First-principles data

crystal; system; functional; remark; log10 of the forward rate per second (at 125 °C); log10 of the forward rate per second (at 400 °C)
dangling bond on a silicon atom with two Si and one O nearest neighbors, in the vicinity of the HfO2/Si(001) interface; 0.6 Å into the Si from interface 2, the lower (001) face of Si against HfO2, total charge 0, reaction: among the atoms of Si• + HF, a step that breaks Hf-F and O-Hf and forms Si-F; r2SCAN+rVV10 + transition-state theory with a kT/h prefactor; "one path at one site in one model; a more direct path may be much lower; the reactants have a lower arrangement; not checked against measurements"; 6.2; 9.2